First-principles data

vacancy-compensated Y-doped Hf$_{0.5}$Zr$_{0.5}$O$_2$ in the antipolar Pbca structure, 6.25% Y on cation sites, 1.56% V_O on O sites (Hf$_{15}$Zr$_{15}$Y$_2$O$_{63}$ SQS supercell, one configuration, matched to the polar phase's (111) plane at +2% biaxial strain, own lowest-energy orientation) was studied in r2SCAN+rVV10 (remark: not checked against measurements), where its energy relative to the polar Pca21 film equals -8.9 meV per formula unit. Within harmonic transition-state theory on rev-vdW-DF2, the elementary step AlH(CH$_3$)Cl* → AlHCl* + CH$_3$* on Al$_3$Sc(111) with mixed Al/Sc termination (remark: this method missed its lab check on barriers) is found to have a log10 of the forward rate constant in s⁻¹ (200 °C) of 5.1, a log10 of the forward rate constant in s⁻¹ (300 °C) of 6.4, a log10 of the forward rate constant in s⁻¹ (400 °C) of 7.3, a log10 of the backward rate constant in s⁻¹ (300 °C, per site at unit coverages) of 7.6 and a log10 of the reaction probability per collision from the gas (300 °C) of 0.0. an W atom occupying an Ta site in amorphous TaB$_2$ (arithmetic mean over sites) was studied in RPBE on r2SCAN geometries (remark: not checked against measurements; a learned potential made the glass), where its substitution energy (against bulk W and bulk Ta) equals 1.05 eV. A free-standing 0.65 nm thick (112) film of TaP (space group I41md) (6 atomic layers, unlike faces with the top one Ta-terminated, 300 K, current along [11-1]) was studied in PBEsol on rescaled r2SCAN geometries (remark: not checked against measurements; functionals differ widely on its moments), where its ballistic conductance per width (Fermi level shifted by -0.2 eV) equals 3.41 G₀/nm, its ballistic conductance per width (Fermi level shifted by -0.1 eV) equals 3.71 G₀/nm, its ballistic conductance per width (Fermi level shifted by +0.1 eV) equals 3.13 G₀/nm and its ballistic conductance per width (Fermi level shifted by +0.2 eV) equals 2.98 G₀/nm. Cu on Zr's site in amorphous Cu50Zr50 (mean over sites) was studied in r2SCAN meta-GGA (remark: not checked against measurements; a learned potential made the glass; only 1 site gave a value), where its substitution energy (against bulk Cu and bulk Zr) equals 0.59 eV. Within r2SCAN meta-GGA, Mo$_3$Si (space group Pm$\bar{3}$n) (remark: not checked against measurements) is found to have a bulk ballistic conductance per area at 300 K (along [10-1]) of 0.781 ×10¹⁵ S/m². wurtzite AlN with Ca on 25% of the cation sites and Ti on 25% of the cation sites (stress-free, one quasi-random Al24Ca12Ti12N48 cell) was studied in r2SCAN+rVV10, where its volume per cation site equals 24.63 Å³, its c/a ratio equals 1.535 and its mean internal parameter u equals 0.3945. Within r2SCAN meta-GGA, Ru_i in amorphous Ta$_{50}$N$_{32}$O$_{18}$ (relaxed from the largest voids, site-averaged) (remark: not checked against measurements; a learned potential made the glass; the glass settled further at some sites) is found to have a solution energy (against bulk Ru) of 0.54 eV. Within HSE06 (relaxed in HSE06), amorphous indium zinc oxide (2:1 In:Zn) with one O replaced by Cl (fourfold oxygen site, In–O bonds of 2.13, 2.17, 2.18 and 2.24 Å before substitution, ε$_F$ at the CBM, ½Cl$_2$ and ½O$_2$ as references) (remark: a learned potential made the glass; not checked against measurements; one site in one model; the glass itself moved as HSE06 relaxed it) is found to have a formation energy (charge +1) of 1.46 eV. The reaction O-H* + WCl5 → O-WCl4* + HCl at a full inhibitor layer of bis(dimethylamino)dimethylsilane (bound by SiMe2(NMe2)2 + H* → SiC4H12N* + C2H7N; 2.1 per nm²), less one molecule per cell, on amorphous SiO$_2$ with 4.1×10¹⁴ OH/cm² (slab cell with a surface area of 1.45 nm²) was studied in rev-vdW-DF2//r2SCAN+rVV10 (remark: not checked against measurements; one patch of a glass that a learned potential made; the reference layer relaxed to a lower form; the slab has a lower form), where its transition-state energy (relative to the separated reactants) equals 0.24 eV, its activation barrier (from the adsorbed state) equals 1.04 eV, its shift of the transition-state energy by the inhibitor (inhibited less uninhibited surface, each at its best site) equals 0.59 eV, its reaction energy (from the separated reactants to the adsorbed products) equals -0.23 eV and its reaction energy (from the separated reactants to the separated products) equals -0.12 eV. Within PBEsol ΔSCF on r2SCAN+rVV10 geometries, a Cl atom (in Cl3Hf; bonded to Hf; accepting an H bond from N; one of 2 alike) of the adsorbed product of the step N-H* + HfCl4 → N-HfCl3* + HCl on NH$_2$- and NH-covered beta-phase Si$_3$N$_4$(0001) (6.0 and 6.0 per nm², respectively) (surface coverage 0.67 nm⁻²) (remark: its lab check passed, but had no case like this; the product may have lower forms) is found to have a core-level Cl 2p3/2 binding energy (from the vacuum level of the adsorbate-free surface, calibrated to one measured line) of 201.66 eV. An O atom (bonded to 2 In and 2 Zn; 2.58 Å from the defect) at an O vacancy holding one H (charge -1; as H on metal; the missing O was bonded to 3 In and 1 Zn; nearest metals In at 1.7 Å, In at 2.1 Å, In at 2.5 Å, In at 2.7 Å and Zn at 3.7 Å) in amorphous In-Ga-Zn-O (In:Ga:Zn = 3:1:2) was studied in r2SCAN meta-GGA (remark: such values missed their lab check; a learned potential made the glass; it may ionize in a larger cell; metals trap two of the electrons, and in HSE06 such forms are almost never as stable as charge +1), where its quadrupole coupling C_Q of ¹⁷O equals -0.96 MHz and its field-gradient asymmetry η equals 0.79. Within r2SCAN meta-GGA, a C–N defect pair (C$_{\mathrm{Si}}$–N$_{\mathrm{i}}$) in c-Si (charge 0, C1 symmetry, local vibrational mode: the 3rd highest of 5, mainly a stretch of Si-C) is found to have a share of the mode's kinetic energy (on the defect's C) of 0.75, a share of the mode's kinetic energy (on a Si 1.73 Å from the defect's N) of 0.15, a share of the mode's kinetic energy (on the defect's N) of 0.05 and an angle of the motion from a ⟨111⟩ direction (for the defect's C) of 25 degrees. I on the Ge site (IGe) in zinc-blende Ge$_{0.5}$Si$_{0.5}$ was studied in r2SCAN with HSE06 band edges (remark: a charge may not be stable), where its lowest stable charge equals -1 e. An ordered monolayer of the thiol C12H23F3S (R-SH → RS* + H*, R = 12,12,12-trifluorododecyl, H* on a surface anion) on clean monoclinic HfO$_2$($\bar{1}$11) (coverage 4.58 molecules nm⁻², 2 per surface cell) was studied in rev-vdW-DF2 (remark: this kind of calculation missed its lab check; protons moved, so the layer isn't quite the equation's product), where its monolayer thickness (from the uncoated surface's top atom to the molecules', not counting H) equals 14.0 Å. Within HSE06 on r2SCAN geometries, Ru_i in amorphous Y$_2$Si$_2$O$_7$ (in the 0 charge state, mean over the most stable site of each cell) (remark: not checked against measurements; a learned potential made the glass) is found to have a solution energy (against a free Ru atom) of -1.76 eV. Within ωB97M-V without VV10//ωB97X-D3(BJ), gaseous ZnEt(OSiH3) (name: ethyl(siloxo)zinc) (remark: not checked against measurements) is found to have a mean static electronic polarizability of 11.9 Å³. outward migration of carbon at Ru(10$\bar{1}$0) (1.4 C/nm², most stable site at 2.15–4.3 Å depth → most stable site at depth ≤ 2.15 Å) was studied in r2SCAN+rVV10 on rescaled rev-vdW-DF2 geometries, where its overall barrier (without zero-point energy) equals 1.62 eV. An O atom (bonded to 4 Zn; 2.49 Å from the defect) at an O vacancy (charge +2; the missing O was bonded to 1 In and 3 Zn; nearest metals Zn at 1.7 Å, In at 2.0 Å, Zn at 2.6 Å, Zn at 3.1 Å and Zn at 3.2 Å) in amorphous In-Zn oxide (In:Zn = 1:3) was studied in LAK on r2SCAN geometries (remark: such values missed their lab check; a learned potential made the glass), where its quadrupole coupling C_Q of ¹⁷O equals 3.04 MHz. Within rev-vdW-DF2 on r2SCAN+rVV10 geometries, one Cr atom on free-standing monolayer h-BN with a single B vacancy, at 2% biaxial tension (remark: not checked against measurements) is found to have a barrier to pass through the sheet from where it lands of 1.10 eV. the gas-phase dissociative ionization e⁻ + MoCpH(CO)2 → MoH(CO)2 + Cp⁺ + 2 e⁻ was studied in ωB97M-V//ωB97X-D3(BJ) (remark: not checked against measurements; a ground state's spin is unsure), where its thermochemical threshold energy at 0 K equals 12.67 eV. the isolated neutral F–Sn diatomic system (head-on approach along the lowest potential curve found, at the stated c.m. energy) was studied in scalar-relativistic LDA (remark: not checked against measurements), where its distance of closest approach (at 1 eV) equals 1.437 Å, its distance of closest approach (at 3 eV) equals 1.397 Å, its distance of closest approach (at 10 eV) equals 1.300 Å, its distance of closest approach (at 30 eV) equals 1.151 Å, its distance of closest approach (at 100 eV) equals 0.928 Å and its distance of closest approach (at 300 eV) equals 0.696 Å. Within HSE06 (partly with r2SCAN force constants) + T-matrix and Boltzmann transport, Ta on the B site (TaB) in c-BP (charge state 0, 2 unpaired spins, defect concentration 1e20 cm⁻³) (remark: the same calculation in r2SCAN missed its lab check; leaves out scattering by the defect's spin or reorientation; from a small supercell, whose images affect the defect strongly) is found to have a lattice thermal conductivity at 300 K (with only the defect's mass change) of 133 W/(m K) and a lattice thermal conductivity at 300 K (with only the defect's force-constant change) of 175 W/(m K). Within r2SCAN meta-GGA, an O atom (bonded to 2 In, 1 Ga and 1 Zn; 3.26 Å from the defect) at an O vacancy holding one H (charge +1; as H on metal; the missing O was bonded to 3 In and 1 Ga; nearest metals Ga at 2.1 Å, In at 2.2 Å, In at 2.3 Å, In at 2.6 Å and Zn at 3.6 Å) in amorphous In-Ga-Zn-O (In:Ga:Zn = 3:2:1) (remark: such values missed their lab check; a learned potential made the glass) is found to have a quadrupole coupling C_Q of ¹⁷O of -3.71 MHz and a field-gradient asymmetry η of 0.24.